Computed values

Task: estimate the LDA result for ReSn2TaS8 [P2/m, no. 10].
Answer: calculated band gap 0.0 eV